Co1 O2 Zn1 (I$\bar{4}$2d) by r2SCAN+U → calculated smallest direct band-gap energy E$_g$,dir 1.47 eV
LuYMgSnO6 (Pc) by r²SCAN → bulk modulus B$_0$ 163 GPa